Calculated properties

Formula & Space group & Theory & Enthalpy of formation [eV atom⁻¹] & lab value \\
\hline
Mg2MnWO6 & R3 & r2SCAN+U & -2.5 & - \\
MgMnTe2 & I-42d & r²SCAN & -0.8 & - \\
CuCd2GaTe4 & I-42m & HSE06 & -0.5 & - \\
Ga$_2$HgSe$_3$ & Pmma, orthorhombic & r²SCAN & -0.4 & - \\
weberite-type Na$_2$Te$_2$O$_7$ & - & r2SCANh & -1.4 & - \\
Ba3W2O9 & R-3c & r²SCAN & -2.9 & - \\
Al$_2$Sr$_3$As$_4$ & C2/c, monoclinic & r2SCAN+rVV10 & -1.2 & - \\
Lu$_2$LiTe$_3$ & C2/m, monoclinic & r2SCAN+rVV10 & -1.4 & - \\
ZnPt$_5$As & P4/mmm, tetragonal & r²SCAN & -0.4 & - \\
La$_2$Te & I4/mmm, tetragonal & r²SCAN & -1.2 & - \\
In2AgSm & I4/mmm, tetragonal & r²SCAN & -0.5 & - \\
ZnHgCa$_2$S$_4$ & I$\bar{4}$2m, tetragonal & HSE06 & -1.3 & - \\
ZrPt & Cmcm & optB86b-vdW & -1.1 & formation enthalpy -190 kJ/mol \\
zinc blende MgSe & - & r2SCANh & -1.5 & MgSe (phase not stated): formation enthalpy -272.9 kJ/mol, or -1.414 eV/atom \\
Li$_3$CsTe$_2$ & C2/m, monoclinic & r²SCAN & -1.2 & - \\
Be$_4$Te$_3$Se & P$\bar{4}$m2, tetragonal & r²SCAN & -0.6 & - \\